BLYP run on monoclinic Ag2BaS3SeSi (Cm, no. 8) finished: formation energy = -0.91 eV per atom
DFT (PBEsol) run on L1₁-ordered CuPt finished: formation energy = -0.15 eV per atom
DFT-LDA run on cubic NiGe2 (nickel digermanide) (Fm-3m, no. 225) (remark: doubtful: it includes the strain energy of another functional's geometry) finished: formation energy = -0.23 eV per atom
BEEF-vdW run on trigonal ordered Cd0.75Zn0.25S0.75Te0.25 (P3m1, no. 156) finished: formation energy = -0.60 eV per atom
DFT (PBEsol) run on Sc6YGaO12 (R-3) finished: formation energy = -3.40 eV per atom
HSE06 hybrid DFT run on trigonal AlAsGaN (P3m1, no. 156) (remark: doubtful: it includes the strain energy of another functional's geometry) finished: formation energy = -0.32 eV per atom
rMS-RPBEl run on orthorhombic AlNbTi (Imm2, no. 44) (remark: doubtful: it includes the strain energy of another functional's geometry) finished: formation energy = -0.23 eV per atom
PET-OMat-S (machine-learned potential) run on orthorhombic ordered In0.5Ga0.5S (Pmn21, no. 31) (remark: doubtful: it relaxed to a cell whose proportions differ from the given one's by over 8%) finished: formation energy = -0.54 eV per atom
r2SCAN meta-GGA run on orthorhombic ordered Cd0.25Hg0.5Zn0.25S0.25Te0.75 (Amm2, no. 38) finished: formation energy = -0.35 eV per atom
DFT (PBEsol) run on tetragonal F5Fr2Rh (P4/mmm, no. 123) finished: formation energy = -2.17 eV per atom
r2SCAN meta-GGA run on Sr2ZnAl3 (Cm) finished: formation energy = -0.29 eV per atom
DFT (PBEsol) run on tetragonal AlMoRu2 (P4/mmm, no. 123) finished: formation energy = -0.35 eV per atom
r2SCAN meta-GGA run on hexagonal Al3AuMg3Si2 (P-62m, no. 189) finished: formation energy = -0.26 eV per atom
r²SCAN+rVV10 run on ScGa3Se2Te4 (R3m) finished: formation energy = -0.58 eV per atom
PET-OMat-S (machine-learned potential) run on monoclinic Hg3S2Se2Te2Zn3 (Cm, no. 8) finished: formation energy = -0.37 eV per atom
DFT (PBEsol) run on tetragonal Li5OP (P4/mmm, no. 123) finished: formation energy = -1.05 eV per atom